{"formula": "SiC", "sg": "Pmma", "case": "under 2 GPa", "xc": "GFN1-xTB (tight binding)", "remark": "doubtful: it relaxed to a cell whose proportions differ from the given one's by over 8%", "mean density of states in a window of roughly ±0.2 eV centred on EF [states/eV per atom]": 0.167, "mean Fermi speed [10⁵ m/s]": 7.202}
{"formula": "LaNiSi", "sg": "I41md", "case": "-3% biaxial strain in the (001) plane, other dimensions held", "xc": "GGA-PBEsol", "mean density of states in a window of roughly ±0.2 eV centred on EF [states/eV per atom]": 0.714}